Simulation summary

Formula  experiment  Functional  Remark  Formation energy [eV/atom]
alpha-SnO  formation enthalpy -286 kJ/mol (tetragonal)  PBEsol+D3(BJ)  doubtful: it includes the strain energy of another functional's geometry  -1.40